Relaxed structures from a DFT study of a regular Si-Si bond near the interface of SiO2 on Si0.75Ge0.25(001) strained to Si

They can include metastable forms and reference structures, such as a clean host or a free molecule. Learned potentials proposed many of the starting structures, and made any amorphous part.

A reaction's end (Ge20H8O70Si113), relaxed in r2SCAN:
211
Lattice="10.8886 0 0 0 10.8886 0 0.5327 0.1803 30.2467" pbc="T T T"
O 2.819 8.208 0.143
O 8.331 2.722 0.237
Si 4.419 4.124 0.63
Si 1.662 7.112 0.585
Si 3.94 9.329 0.62
Si 1.293 1.293 0.705
Si 7.459 7.389 0.743
Si 9.15 9.117 0.733
Si 7.255 1.578 0.755
Si 9.449 3.789 0.824
Si 2.818 5.423 1.83
Si 5.586 8.212 1.927
Si 2.834 0.051 1.963
Si 8.327 5.536 1.953
Si 0.101 8.214 1.955
Si 5.692 2.781 2.05
Si 8.295 10.859 2.083
Si 0.048 2.615 2.168
Si 4.207 6.785 3.243
Si 4.22 1.415 3.317
Si 1.504 4.081 3.303
Si 1.473 9.565 3.331
Si 7.007 4.165 3.388
Si 9.703 6.818 3.363
Si 6.854 9.561 3.394
Si 9.614 1.287 3.508
Si 2.872 8.18 4.637
Si 2.876 2.771 4.698
Ge 0.141 5.42 4.745
Ge 5.534 5.457 4.73
Si 8.297 8.197 4.697
Ge 5.51 0.03 4.777
Si 8.312 2.766 4.768
Ge 0.124 10.83 4.829
Ge 1.516 1.407 6.137
Si 4.19 4.09 6.143
Ge 1.536 6.844 6.114
Ge 6.942 6.851 6.132
Si 4.152 9.508 6.125
Ge 6.93 1.421 6.162
Si 9.661 4.069 6.165
Si 9.608 9.487 6.178
Si 11.009 2.735 7.545
Si 5.544 2.766 7.535
Si 8.298 5.437 7.505
Si 2.865 5.457 7.527
Si 5.538 8.203 7.515
Si 11.001 8.161 7.516
Si 2.838 10.88 7.513
Si 8.289 10.896 7.533
Si 4.18 1.385 8.851
Si 9.63 1.38 8.906
Si 1.507 4.08 8.877
Si 6.942 4.094 8.887
Si 4.198 6.841 8.898
Si 9.647 6.798 8.863
Si 1.469 9.526 8.873
Si 6.91 9.545 8.88
Si 2.872 2.74 10.244
Si 8.288 8.167 10.198
Si 8.287 2.754 10.282
Ge 5.563 5.446 10.279
Ge 10.996 5.412 10.257
Si 2.841 8.214 10.261
Ge 5.515 10.918 10.256
Ge 10.983 10.866 10.285
Si 9.577 9.478 11.631
Ge 1.528 1.377 11.662
Ge 6.873 1.426 11.694
Si 4.2 4.065 11.668
Si 9.646 4.073 11.69
Ge 1.498 6.811 11.657
Ge 6.969 6.844 11.68
Si 4.157 9.578 11.674
Si 11.03 2.721 13.027
Si 2.897 5.438 13.032
Si 10.92 8.119 13
Si 5.551 8.247 12.985
Si 8.197 10.821 12.972
Si 8.323 5.442 13.08
Si 2.849 10.915 13.127
Si 5.505 2.787 13.152
Si 9.599 1.278 14.216
Si 4.269 6.867 14.334
Si 1.417 9.436 14.308
Si 1.531 4.085 14.378
Si 6.847 9.547 14.438
Si 6.954 4.142 14.474
Si 9.624 6.816 14.49
Si 4.156 1.432 14.573
Si 8.334 2.631 15.639
Si 10.888 10.758 15.576
Si 2.804 8.12 15.652
Ge 11.06 5.416 15.805
Ge 5.771 5.752 15.833
Si 8.248 8.233 15.802
Si 2.995 3.027 15.921
Ge 5.532 10.925 15.939
O 1.031 0.941 16.278
Si 9.98 3.64 16.94
Si 7.284 1.175 17.14
Si 4.215 4.629 17.089
Si 1.799 6.574 17.099
Si 3.904 9.569 17.076
Si 9.406 9.766 17.088
Si 0.714 2.052 17.414
O 2.201 2.736 17.409
Ge 6.918 7.208 17.516
O 3.021 5.624 17.643
O 8.358 10.918 17.636
H 2.826 10.376 17.702
H 9.52 4.013 18.288
H 3.388 1.933 18.418
O 6.905 2.094 18.424
O 5.031 4.053 18.375
O 1.093 7.239 18.405
O 9.98 8.987 18.418
Si 5.29 8.578 18.637
O 4.154 1.423 18.723
O 11.2 1.24 18.756
Si 6.306 3.412 19.133
O 7.51 4.514 19.239
O 9.585 6.432 19.173
Si 10.626 7.687 19.153
H 3.794 0.791 19.351
Si 8.002 6.059 19.404
O 5.839 9.874 19.511
O 4.731 7.521 19.772
Si 10.931 1.231 20.347
O 5.852 3.036 20.623
O 11.052 8.138 20.648
O 9.348 1.158 20.723
O 0.685 2.588 20.908
O 0.736 10.768 20.939
O 7.788 6.406 20.995
Si 5.655 10.352 21.056
O 4.657 0.713 21.272
O 3.266 2.924 21.285
Si 4.57 7.608 21.387
Si 4.733 2.318 21.529
O 1.601 4.942 21.638
Si 10.98 9.434 21.611
O 7.088 10.824 21.588
O 3.038 7.245 21.745
Si 1.79 3.325 21.819
Si 8.629 0.244 21.864
O 4.998 9.103 21.858
O 9.415 9.722 21.92
O 5.511 6.559 22.165
Si 7.042 6.114 22.411
Si 2.325 6.049 22.569
O 7.082 4.554 22.869
O 5.234 2.591 23.046
O 0.858 9.145 22.995
O 8.741 1.003 23.277
O 1.506 2.817 23.323
O 3.468 5.226 23.363
O 7.66 7.004 23.617
O 1.324 6.663 23.671
Si 6.26 3.547 23.853
H 1.988 3.206 24.061
Si 0.669 8.053 24.172
O 10.005 7.776 24.43
Si 8.108 1.23 24.739
O 7.238 2.595 24.718
O 5.41 4.454 24.894
Si 3.951 5.138 24.892
Si 8.582 7.249 24.926
O 7.199 10.823 25.145
O 4.031 6.607 25.548
O 1.341 8.59 25.523
O 2.814 4.193 25.568
O 8.744 5.842 25.73
O 9.348 1.437 25.755
O 7.978 8.393 25.91
O 5.453 8.846 25.941
H 2.796 10.601 26.024
Si 6.895 9.577 26.148
O 0.774 2.715 26.378
Si 4.544 7.688 26.642
Si 2.133 9.448 26.642
Si 10.173 2.259 26.868
Si 2.051 3.583 26.853
O 9.366 3.632 27.197
Si 8.973 5.21 27.205
O 3.256 8.44 27.277
O 3.104 2.623 27.61
O 5.273 4.17 27.645
O 6.935 10.203 27.648
O 1.632 4.815 27.801
O 5.395 6.852 27.751
O 1.09 9.985 27.759
O 10.178 6.052 27.919
O 5.376 1.464 27.956
O 7.597 5.375 28.03
O 10.368 1.229 28.111
Si 4.569 2.832 28.254
Si 6.016 5.462 28.315
Si 6.157 0.254 28.713
Si 0.58 5.557 28.775
Si 11.034 10.795 28.792
O 9.922 9.778 29.404
O 1.378 6.763 29.497
O 5.104 10.217 29.526
H 7.709 7.335 29.554
O 7.221 0.96 29.695
O 4.442 3.122 29.843
O 10.923 4.476 29.838
O 5.771 5.381 29.923
H 2.351 2.435 29.981
O 0.987 0.355 30.092

A reaction's end (Ge20H8O70Si113), relaxed in r2SCAN:
211
Lattice="10.8886 0 0 0 10.8886 0 0.5327 0.1803 30.2467" pbc="T T T"
O 8.338 2.699 0.242
O 2.826 8.182 0.151
Si 4.41 4.103 0.633
Si 1.669 7.088 0.597
Si 3.942 9.307 0.632
Si 1.292 1.266 0.705
Si 7.463 7.367 0.748
Si 9.151 9.093 0.739
Si 7.257 1.559 0.759
Si 9.457 3.765 0.83
Si 2.824 5.402 1.845
Si 5.593 8.19 1.934
Si 2.834 0.027 1.968
Si 5.691 2.76 2.049
Si 8.334 5.513 1.955
Si 0.105 8.194 1.959
Si 8.3 10.839 2.087
Si 0.058 2.594 2.172
Si 4.225 1.39 3.317
Si 1.512 4.056 3.313
Si 4.218 6.763 3.253
Si 1.479 9.543 3.339
Si 7.011 4.142 3.387
Si 9.71 6.794 3.365
Si 6.863 9.537 3.4
Si 9.624 1.264 3.513
Si 2.882 8.159 4.643
Si 2.887 2.744 4.704
Ge 0.149 5.399 4.749
Ge 5.548 5.436 4.739
Si 8.309 8.174 4.702
Si 8.321 2.745 4.767
Ge 0.137 10.812 4.838
Ge 5.519 10.897 4.777
Si 4.202 4.061 6.145
Ge 1.548 6.82 6.115
Ge 6.96 6.828 6.141
Si 4.167 9.485 6.128
Ge 1.534 1.383 6.153
Ge 6.941 1.397 6.16
Si 9.67 4.048 6.166
Si 9.623 9.464 6.181
Si 0.134 2.722 7.548
Si 5.56 2.74 7.536
Si 2.878 5.429 7.523
Si 8.318 5.415 7.517
Si 11.019 8.138 7.519
Si 5.556 8.183 7.518
Si 2.861 10.851 7.526
Si 8.304 10.876 7.528
Si 4.203 1.361 8.861
Si 9.647 1.36 8.898
Si 1.514 4.071 8.887
Si 6.958 4.064 8.887
Si 4.217 6.805 8.888
Si 9.671 6.779 8.875
Si 1.495 9.488 8.882
Si 6.933 9.527 8.88
Si 2.88 2.72 10.237
Si 8.311 8.152 10.203
Si 8.313 2.734 10.281
Ge 5.577 5.416 10.274
Ge 11.022 5.413 10.289
Si 2.867 8.157 10.265
Ge 11.005 10.847 10.266
Ge 5.555 10.901 10.267
Si 4.194 9.523 11.645
Si 9.613 9.468 11.623
Ge 1.531 1.36 11.65
Ge 6.919 1.41 11.712
Si 4.201 4.046 11.659
Si 9.661 4.058 11.695
Ge 1.544 6.781 11.722
Ge 6.987 6.814 11.665
Si 11.063 2.73 13.03
Si 10.964 8.149 13.019
Si 5.584 8.207 12.985
Si 8.261 10.805 12.99
Si 5.499 2.762 13.125
Si 2.902 5.34 13.107
Si 8.338 5.436 13.083
Si 2.887 10.875 13.054
Si 9.65 1.294 14.238
Si 4.278 6.84 14.337
Si 1.464 9.489 14.334
Si 6.925 4.136 14.446
Si 6.918 9.494 14.421
Si 4.173 1.35 14.493
Si 1.612 3.907 14.49
Si 9.689 6.804 14.47
Si 8.284 2.626 15.597
Si 2.815 8.109 15.644
Si 11.036 10.9 15.644
Ge 11.105 5.373 15.752
Ge 5.837 5.801 15.846
Si 8.386 8.271 15.788
Ge 5.566 10.859 15.868
Si 2.833 2.432 16.207
H 3.823 3.778 16.182
O 1.159 1.189 16.358
Si 9.836 3.739 16.884
Si 7.252 1.166 17.102
Si 1.77 6.583 17.079
Si 3.959 9.517 17.065
Si 9.493 9.857 17.106
Si 4.295 4.802 17.223
O 3.861 1.632 17.294
Si 0.563 2.261 17.528
Ge 7.036 7.246 17.498
O 1.948 3.092 17.562
O 8.382 10.965 17.617
O 3.022 5.683 17.67
H 2.912 10.275 17.799
H 3.623 1.774 18.216
H 9.359 4.176 18.199
O 6.803 2.088 18.384
O 1.075 7.269 18.382
O 9.987 9.036 18.444
O 4.992 4.066 18.468
Si 5.371 8.561 18.601
O 11.039 1.293 18.757
Si 6.327 3.429 19.143
O 7.514 4.53 19.246
O 9.602 6.464 19.228
Si 10.634 7.725 19.164
Si 8.019 6.08 19.42
O 5.906 9.881 19.453
O 4.825 7.507 19.753
Si 10.845 1.289 20.362
O 5.863 3.041 20.622
O 11.077 8.18 20.652
O 9.27 1.236 20.767
O 0.645 2.644 20.875
O 0.656 10.83 20.939
O 4.596 0.78 21.039
O 7.764 6.397 21.008
Si 5.609 10.411 20.96
O 3.249 2.988 21.198
Si 4.575 7.654 21.354
Si 4.693 2.339 21.478
O 1.576 4.985 21.617
Si 10.918 9.481 21.595
O 6.997 10.909 21.595
O 3.042 7.262 21.675
Si 1.774 3.368 21.768
O 4.921 9.185 21.773
O 9.328 9.728 21.827
Si 8.555 0.263 21.861
O 5.511 6.662 22.209
Si 7.017 6.126 22.427
Si 2.317 6.096 22.53
O 6.992 4.555 22.856
O 5.169 2.554 23.01
O 0.763 9.226 23.003
O 8.723 0.939 23.309
O 1.533 2.822 23.266
O 3.446 5.268 23.342
O 1.323 6.743 23.619
O 7.682 6.974 23.635
Si 6.192 3.518 23.827
H 1.987 3.226 24.014
Si 0.651 8.107 24.162
O 10.005 7.786 24.47
O 7.185 2.567 24.673
Si 8.064 1.21 24.75
O 5.338 4.402 24.882
Si 3.902 5.133 24.877
Si 8.585 7.239 24.95
O 7.154 10.809 25.165
O 2.746 4.191 25.527
O 1.361 8.642 25.492
O 4.007 6.582 25.566
O 9.289 1.447 25.775
O 8.756 5.834 25.753
O 7.956 8.379 25.923
O 5.429 8.822 25.952
H 2.826 10.619 26.081
Si 6.868 9.557 26.164
O 0.745 2.688 26.379
Si 4.52 7.667 26.657
Si 2.135 9.459 26.653
Si 2.022 3.57 26.833
Si 10.144 2.246 26.883
O 9.358 3.628 27.226
Si 8.969 5.206 27.232
O 3.231 8.42 27.287
O 3.1 2.627 27.576
O 5.274 4.157 27.644
O 6.914 10.182 27.663
O 1.61 4.802 27.783
O 5.373 6.837 27.766
O 1.073 9.977 27.759
O 5.359 1.45 27.963
O 7.585 5.376 28.039
O 10.167 6.047 27.956
O 10.343 1.208 28.117
Si 4.556 2.824 28.247
Si 6.005 5.45 28.325
Si 6.144 0.243 28.723
Si 0.58 5.537 28.786
Si 11.017 10.778 28.798
O 9.912 9.753 29.406
O 1.393 6.732 29.507
O 5.093 10.208 29.54
H 7.71 7.317 29.56
O 7.216 0.95 29.695
O 4.417 3.117 29.835
O 10.937 4.445 29.844
O 5.764 5.363 29.931
H 2.349 2.394 29.967
O 0.968 0.336 30.1

A reaction's end (Ge20H8O70Si113), relaxed in r2SCAN:
211
Lattice="10.8886 0 0 0 10.8886 0 0.5327 0.1803 30.2467" pbc="T T T"
O 2.819 8.198 0.148
O 8.332 2.712 0.242
Si 4.408 4.117 0.633
Si 1.661 7.104 0.589
Si 3.94 9.32 0.623
Si 1.285 1.281 0.704
Si 7.457 7.379 0.748
Si 9.146 9.105 0.737
Si 7.254 1.569 0.756
Si 9.448 3.781 0.828
Si 2.816 5.417 1.839
Si 5.585 8.203 1.931
Si 2.831 0.042 1.962
Si 5.687 2.771 2.047
Si 8.325 5.526 1.956
Si 0.099 8.205 1.957
Si 8.295 10.851 2.085
Si 0.052 2.61 2.17
Si 4.208 6.777 3.249
Si 4.219 1.405 3.315
Si 1.504 4.073 3.309
Si 1.474 9.556 3.333
Si 7.006 4.154 3.387
Si 9.703 6.807 3.365
Si 6.855 9.551 3.396
Si 9.618 1.278 3.509
Si 2.874 8.173 4.641
Si 2.878 2.76 4.698
Ge 0.142 5.411 4.749
Ge 5.538 5.448 4.732
Si 8.299 8.187 4.698
Si 8.316 2.757 4.767
Ge 0.128 10.821 4.83
Ge 5.51 10.909 4.777
Ge 1.522 1.396 6.14
Si 4.194 4.078 6.141
Ge 1.539 6.835 6.115
Ge 6.948 6.84 6.134
Si 4.157 9.499 6.129
Ge 6.933 1.41 6.158
Si 9.665 4.059 6.169
Si 9.612 9.477 6.177
Si 11.017 2.725 7.547
Si 5.549 2.754 7.532
Si 2.873 5.446 7.523
Si 8.304 5.428 7.51
Si 5.545 8.192 7.517
Si 11.006 8.152 7.516
Si 2.847 10.873 7.519
Si 8.292 10.887 7.528
Si 4.19 1.378 8.859
Si 9.634 1.37 8.901
Si 1.521 4.07 8.878
Si 6.946 4.079 8.883
Si 4.206 6.825 8.897
Si 9.655 6.79 8.867
Si 1.478 9.513 8.872
Si 6.918 9.538 8.878
Si 8.297 8.165 10.2
Si 2.889 2.74 10.255
Si 8.292 2.743 10.278
Ge 5.569 5.428 10.279
Ge 11.012 5.404 10.255
Si 2.848 8.195 10.258
Ge 5.528 10.908 10.26
Ge 10.988 10.856 10.275
Ge 1.526 1.374 11.648
Si 9.595 9.47 11.633
Ge 6.892 1.411 11.7
Si 4.215 4.064 11.694
Si 9.658 4.062 11.676
Ge 1.515 6.793 11.667
Ge 6.975 6.832 11.668
Si 4.169 9.554 11.663
Si 11.028 2.712 13.02
Si 10.934 8.104 13.001
Si 5.551 8.216 12.982
Si 8.228 10.818 12.98
Si 2.909 5.434 13.068
Si 8.36 5.457 13.058
Si 2.829 10.881 13.09
Si 5.535 2.776 13.162
Si 9.625 1.274 14.238
Si 1.413 9.426 14.313
Si 1.504 4.08 14.381
Si 4.274 6.878 14.381
Si 6.891 9.493 14.402
Si 4.11 1.374 14.537
Si 7.036 4.171 14.474
Si 9.647 6.812 14.504
H 5.571 2.638 15.618
Si 10.901 10.748 15.594
Si 8.42 2.638 15.691
Si 2.801 8.155 15.69
Ge 11.085 5.428 15.828
Si 8.276 8.227 15.814
Si 2.949 3.045 15.933
Ge 5.773 5.738 15.863
Ge 5.607 10.849 15.886
O 1.068 0.9 16.301
O 5.7 2.773 16.574
H 5.032 2.213 16.993
Si 10.08 3.627 16.986
Si 1.817 6.593 17.132
Si 3.961 9.592 17.087
Si 9.414 9.772 17.114
Si 7.316 1.197 17.197
Si 4.213 4.62 17.16
O 2.297 2.645 17.45
Si 0.795 2.007 17.455
Ge 6.942 7.192 17.512
O 3.035 5.655 17.688
O 8.386 10.922 17.687
H 3.048 10.555 17.765
H 9.615 3.991 18.335
O 1.097 7.242 18.438
O 9.984 8.976 18.432
O 4.961 4.063 18.527
O 6.857 1.997 18.578
Si 5.337 8.57 18.625
O 11.203 1.198 18.771
Si 6.318 3.423 19.178
O 7.545 4.493 19.175
O 9.594 6.427 19.206
Si 10.629 7.688 19.183
Si 8.01 6.045 19.398
O 5.91 9.879 19.46
O 4.767 7.538 19.776
Si 10.932 1.245 20.361
O 9.345 1.194 20.733
O 5.88 3.121 20.691
O 11.042 8.153 20.676
O 0.692 2.619 20.878
O 7.75 6.351 20.987
Si 5.642 10.424 20.968
O 0.717 10.79 20.986
O 4.655 0.809 21.056
O 3.273 2.988 21.274
Si 4.569 7.68 21.383
Si 4.727 2.361 21.519
O 1.596 4.985 21.626
Si 10.946 9.455 21.632
O 7.051 10.893 21.574
O 3.041 7.286 21.734
Si 1.786 3.365 21.795
O 4.942 9.208 21.792
Si 8.601 0.274 21.853
O 9.37 9.738 21.898
O 5.52 6.678 22.212
Si 7.02 6.126 22.423
Si 2.333 6.086 22.554
O 7.002 4.569 22.893
O 0.805 9.173 23.027
O 5.206 2.543 23.058
O 8.725 1.008 23.28
O 1.495 2.847 23.295
O 3.476 5.258 23.35
O 7.703 6.992 23.611
O 1.339 6.695 23.667
Si 6.215 3.527 23.866
H 1.955 3.246 24.042
Si 0.671 8.066 24.193
O 10.022 7.759 24.491
Si 8.089 1.228 24.74
O 7.215 2.591 24.722
O 5.354 4.41 24.917
Si 3.92 5.14 24.889
Si 8.585 7.236 24.943
O 7.186 10.816 25.144
O 2.756 4.211 25.543
O 1.365 8.607 25.53
O 4.02 6.598 25.566
O 8.723 5.827 25.748
O 9.326 1.435 25.762
O 7.964 8.383 25.914
O 5.442 8.839 25.943
Si 6.885 9.57 26.148
H 2.817 10.613 26.068
O 0.758 2.702 26.385
Si 4.541 7.681 26.654
Si 2.146 9.453 26.665
Si 2.034 3.58 26.842
Si 10.158 2.247 26.876
O 9.357 3.622 27.216
Si 8.966 5.2 27.222
O 3.259 8.434 27.3
O 3.11 2.63 27.58
O 6.925 10.199 27.647
O 5.28 4.168 27.654
O 1.626 4.803 27.806
O 5.401 6.849 27.758
O 1.093 9.98 27.778
O 10.176 6.045 27.926
O 5.368 1.462 27.966
O 10.355 1.213 28.115
O 7.599 5.369 28.059
Si 4.564 2.833 28.251
Si 6.016 5.46 28.328
Si 6.153 0.249 28.715
Si 0.578 5.548 28.78
Si 11.022 10.783 28.801
O 9.912 9.759 29.405
O 1.379 6.753 29.501
O 5.103 10.21 29.531
H 7.706 7.329 29.559
O 7.221 0.952 29.695
O 4.419 3.126 29.84
O 10.922 4.47 29.844
O 5.761 5.379 29.935
H 2.336 2.406 29.958
O 0.957 0.344 30.114

A reaction's end (Ge20H8O70Si113), relaxed in r2SCAN:
211
Lattice="10.8886 0 0 0 10.8886 0 0.5327 0.1803 30.2467" pbc="T T T"
O 2.82 8.178 0.145
O 8.333 2.693 0.239
Si 4.41 4.104 0.635
Si 1.662 7.086 0.591
Si 3.941 9.301 0.618
Si 1.286 1.264 0.705
Si 7.457 7.359 0.74
Si 9.145 9.088 0.727
Si 7.254 1.553 0.758
Si 9.45 3.76 0.826
Si 2.814 5.397 1.839
Si 5.584 8.179 1.925
Si 2.829 0.018 1.959
Si 5.685 2.753 2.049
Si 8.324 5.505 1.95
Si 0.096 8.186 1.953
Si 8.292 10.829 2.082
Si 0.049 2.588 2.17
Si 4.208 6.754 3.247
Si 4.216 1.38 3.312
Si 1.502 4.049 3.306
Si 1.471 9.533 3.331
Si 7.004 4.132 3.387
Si 9.701 6.784 3.36
Si 6.852 9.525 3.39
Si 9.614 1.254 3.507
Si 2.868 8.145 4.638
Si 2.871 2.731 4.694
Ge 0.135 5.384 4.743
Ge 5.532 5.421 4.733
Si 8.293 8.16 4.693
Si 8.309 2.73 4.766
Ge 0.121 10.795 4.829
Ge 5.504 10.879 4.77
Ge 1.516 1.369 6.139
Si 4.183 4.045 6.137
Ge 1.532 6.804 6.11
Ge 6.943 6.813 6.132
Si 4.151 9.469 6.125
Ge 6.924 1.377 6.153
Si 9.659 4.031 6.165
Si 9.604 9.448 6.173
Si 5.533 2.713 7.525
Si 11.008 2.696 7.546
Si 2.858 5.409 7.52
Si 8.296 5.396 7.507
Si 10.995 8.117 7.508
Si 5.537 8.161 7.515
Si 2.837 10.837 7.515
Si 8.281 10.854 7.525
Si 4.175 1.339 8.859
Si 9.624 1.335 8.895
Si 1.503 4.04 8.885
Si 6.931 4.038 8.866
Si 4.197 6.782 8.887
Si 9.645 6.76 8.866
Si 1.468 9.473 8.863
Si 6.907 9.506 8.88
Si 2.837 8.147 10.244
Si 8.285 8.129 10.2
Si 2.867 2.697 10.254
Si 8.272 2.707 10.264
Ge 5.558 5.379 10.265
Ge 10.991 5.375 10.267
Ge 10.976 10.813 10.263
Ge 5.511 10.869 10.266
Ge 1.506 1.323 11.644
Si 9.584 9.438 11.63
Ge 6.879 1.382 11.697
Si 4.211 4.009 11.684
Si 9.608 4.039 11.672
Ge 1.506 6.765 11.674
Ge 6.964 6.776 11.652
Si 4.147 9.497 11.655
Si 10.965 2.656 12.982
Si 5.538 8.146 12.959
Si 10.927 8.082 13.009
Si 8.206 10.776 12.974
Si 2.901 5.375 13.053
Si 8.31 5.414 13.091
Si 2.831 10.84 13.082
Si 5.528 2.743 13.173
Si 9.568 1.256 14.248
Si 1.452 4.016 14.318
Si 1.392 9.417 14.329
Si 4.259 6.819 14.379
Si 6.888 9.408 14.369
Si 4.224 1.255 14.502
Si 6.984 4.11 14.517
Si 9.646 6.777 14.502
Si 10.893 10.786 15.606
Si 8.362 2.623 15.712
Si 2.827 2.721 15.72
Si 2.788 8.104 15.667
Ge 11.076 5.364 15.811
Si 8.329 8.251 15.805
Ge 5.833 5.768 15.88
Ge 5.627 10.752 15.854
H 3.872 3.861 16.03
O 1.085 1 16.233
O 5.578 2.426 16.733
Si 10.049 3.608 17.007
Si 3.949 9.544 17.047
Si 1.791 6.552 17.091
Si 9.341 9.898 17.129
Si 7.052 1.343 17.155
H 4.875 2.103 17.312
O 2.377 2.668 17.345
Si 4.353 4.752 17.316
Si 0.84 2.058 17.458
Ge 6.986 7.249 17.524
O 8.265 0.134 17.595
O 2.987 5.557 17.674
H 3.028 10.523 17.697
H 9.617 4.008 18.357
O 1.068 7.282 18.356
O 9.937 9.058 18.431
O 4.994 4.1 18.638
Si 5.33 8.591 18.616
O 6.949 2.023 18.694
O 0.444 1.21 18.772
Si 10.627 7.764 19.14
O 7.572 4.547 19.208
O 9.608 6.491 19.206
Si 6.387 3.433 19.251
Si 8.034 6.097 19.421
O 5.865 9.922 19.431
O 4.797 7.547 19.78
Si 11.002 1.27 20.359
O 11.102 8.214 20.62
O 9.413 1.214 20.713
O 5.931 3.17 20.766
O 0.739 2.658 20.863
O 7.788 6.392 21.013
Si 5.669 10.452 20.953
O 0.785 10.828 21.006
O 4.699 0.845 21.088
O 3.314 3.015 21.291
Si 4.607 7.703 21.39
O 7.106 10.892 21.509
Si 4.767 2.393 21.562
O 1.641 5.015 21.623
Si 10.999 9.483 21.618
Si 8.645 0.296 21.821
Si 1.824 3.397 21.798
O 3.08 7.313 21.75
O 4.986 9.232 21.787
O 9.425 9.767 21.887
O 5.552 6.7 22.224
Si 7.053 6.155 22.445
Si 2.374 6.107 22.565
O 7.036 4.6 22.925
O 0.842 9.168 23.013
O 5.224 2.571 23.107
O 8.719 1.032 23.252
O 1.513 2.875 23.292
O 3.511 5.27 23.36
O 7.735 7.028 23.625
O 1.373 6.702 23.677
Si 6.248 3.556 23.897
H 1.974 3.262 24.044
Si 0.707 8.078 24.195
O 10.062 7.77 24.513
Si 8.107 1.234 24.726
O 7.248 2.608 24.739
O 5.388 4.443 24.945
Si 3.941 5.149 24.904
Si 8.62 7.254 24.959
O 7.203 10.821 25.132
O 2.781 4.205 25.544
O 1.415 8.634 25.517
O 4.018 6.607 25.582
O 9.355 1.422 25.738
O 8.74 5.838 25.753
O 8.001 8.403 25.928
O 5.471 8.83 25.936
Si 6.905 9.578 26.143
H 2.843 10.642 26.1
O 0.772 2.696 26.369
Si 4.561 7.687 26.661
Si 2.174 9.47 26.673
Si 2.043 3.574 26.837
Si 10.173 2.238 26.86
O 9.369 3.612 27.196
Si 8.973 5.19 27.22
O 3.289 8.455 27.31
O 3.108 2.62 27.584
O 6.932 10.207 27.641
O 5.271 4.163 27.659
O 1.625 4.797 27.796
O 5.417 6.845 27.762
O 1.101 9.972 27.779
O 10.175 6.031 27.938
O 5.364 1.454 27.968
O 10.364 1.204 28.101
O 7.6 5.343 28.051
Si 4.561 2.825 28.255
Si 6.02 5.449 28.33
Si 6.151 0.241 28.715
Si 0.581 5.531 28.782
Si 11.023 10.774 28.796
O 9.911 9.75 29.396
O 1.383 6.734 29.503
O 5.105 10.193 29.526
H 7.708 7.307 29.551
O 7.217 0.941 29.697
O 4.418 3.114 29.844
O 10.931 4.445 29.843
O 5.767 5.365 29.937
H 2.343 2.389 29.964
O 0.952 0.334 30.112
